crystal & case & theory & remark & ΔE$_{B}$(O 1s, initial state) with respect to the pristine-film O average [eV] & change in the atom's initial-state O 1s binding energy on introducing the defect [eV] \\
\hline
amorphous phase of InGaZnO$_{4}$ (270 K/ps quench) & O atom (bonded to 1 In and 3 Ga; to 1 In and 2 Ga without the defect; 3.15 Å from the defect) at an O vacancy (charge +2; the missing O was bonded to 1 In, 2 Ga and 1 Zn; nearest metals Ga at 2.1 Å, In at 2.2 Å, Ga at 2.3 Å, Zn at 2.4 Å and Ga at 3.6 Å) & r2SCAN meta-GGA & not checked against measurements; a learned potential made the glass; without the cell's charged background, about 0.2 eV higher per unit of positive charge; with the core hole its sign may differ & 0.22 & 0.67 \\